Calculated properties

r²SCAN+rVV10 predicts that Np2O5Cl4 in P-1 has a Bader partial charge averaged over Np sites of 2.86 e, a Bader partial charge averaged over O sites of -0.78 e and a Bader partial charge averaged over Cl sites of -0.46 e.
r2SCAN predicts that Cs3RbCd2Sn2 in Pm has a Bader partial charge averaged over Cs sites of 0.67 e, a Bader partial charge averaged over Rb sites of 0.72 e, a Bader partial charge averaged over Cd sites of -0.30 e and a Bader partial charge averaged over Sn sites of -1.06 e.